{"compound": "K2NiF4-type Ca2SiO4", "space_group": "No. 139", "method": "DFT (r2SCAN)", "lowest zone-center optical phonon frequency (negative if imaginary) [cm-1]": 205.8, "lattice thermal conductivity at 300 K, averaged over x, y and z [W m-1 K-1]": 16.99, "phonon thermal conductivity perpendicular to the c-axis at 300 K [W m-1 K-1]": 18.62, "κ_L along the c axis at 300 K [W m-1 K-1]": 13.73, "average lattice thermal conductivity of the isotopically pure crystal at 300 K [W m-1 K-1]": 17.23}
{"compound": "Ti2Rh2AsP", "space_group": "No. 115", "system": "on the lattice of Zr2Rh2AsP", "method": "DFT (r2SCAN)", "remark": "doubtful", "average ε_∞": 18.02, "mean long-wavelength refractive index": 4.245}
{"compound": "Fe2Pd3Cu", "space_group": "P4/mmm", "method": "DFT (r2SCAN)", "magnetization M [μB per atom]": 1.21}
{"compound": "Ti3Ir2CuGa2Al", "space_group": "No. 38", "method": "hybrid DFT (HSE06)", "formation energy per atom [eV/atom]": -0.78}
{"compound": "CdZn2S3", "space_group": "Cc", "system": "at 8 GPa", "method": "DFT (PBEsol)", "static ε_r": 8.5}
{"compound": "ZrSiO4", "space_group": "I41/amd", "system": "+2% biaxial strain in the (110) plane", "experimental value": "unstrained ZrSiO4 (zircon, I41/amd): refractive index = 1.923 (at 589.3 nm, 293 K)", "method": "HSE06+BSE", "exciton binding energy (lowest direct state) [eV]": 0.884, "excitation energy of the lowest-lying bright excitonic state [eV]": 5.761, "n at 589 nm including e–h interaction": 2.046}
{"compound": "In4SnGe3Bi4", "space_group": "No. 8", "method": "DFT (PBEsol)", "remark": "doubtful: the cells may differ in a second way, such as a distortion that only some of them made, so their differences needn't come from the stated change", "Γ-point frequency of the computational cell's topmost phonon branch [cm-1]": 114.5}
{"compound": "CaMo2O5", "space_group": "P21/m", "system": "-1.5% biaxial strain in the (100) plane", "method": "PET-MAD-S 1.6 (machine-learned potential)", "lowest zone-center optical phonon frequency (negative if imaginary) [cm-1]": 87.77}
{"compound": "D03 Mg3Y", "method": "hybrid DFT (HSE06)", "calculated VBM–CBM gap [eV]": 0.00}
{"compound": "KNaSrSn", "space_group": "No. 216", "method": "TASK", "average electron effective mass [m_0]": 0.34}
{"compound": "Ti6Ga2C", "space_group": "No. 123", "method": "DFT-LDA", "average DOS within approximately ±0.2 eV of the Fermi level [states/eV per atom]": 1.039}
{"compound": "TaZnAl2", "space_group": "I-4m2", "system": "on the lattice of WZnAl2", "method": "mBEEF", "average DOS within approximately ±0.2 eV of the Fermi level [states/eV per atom]": 0.338, "average v_F [10⁵ m/s]": 5.482}
{"compound": "In3Ga2AsSb4", "space_group": "No. 44", "method": "DFT (PBEsol)", "lowest zone-center optical phonon frequency (negative if imaginary) [cm-1]": 32.55, "lattice thermal conductivity at 300 K, averaged over x, y and z [W m-1 K-1]": 8.812, "average lattice thermal conductivity of the isotopically pure crystal at 300 K [W m-1 K-1]": 8.865}
{"compound": "Zr6NiInGa", "space_group": "P-6", "method": "DFT (r2SCAN)", "average DOS within approximately ±0.4 eV of the Fermi level [states/eV per atom]": 1.063, "Γ-point frequency of the computational cell's topmost phonon branch [cm-1]": 214.7, "mixing energy relative to Zr6NiIn2 and Zr6NiGa2 in the P-62m structure [meV atom⁻¹]": -0.771}
{"compound": "Ag2InGaSeTe3", "space_group": "No. 1", "system": "at 4 GPa", "method": "hybrid DFT (HSE06)", "a-axis lattice constant [angstrom]": 6.172, "unit-cell parameter b [angstrom]": 6.253, "cell length c [angstrom]": 7.358, "ρ [g/cm³]": 6.228, "mean distance to the closest neighbouring atom [angstrom]": 2.540, "shortest center-to-vertex distance in the Ga coordination polyhedron [angstrom]": 2.401}
{"compound": "Ge4As7N", "space_group": "R3", "method": "vdW-DF2", "formation energy per atom [eV/atom]": 0.28}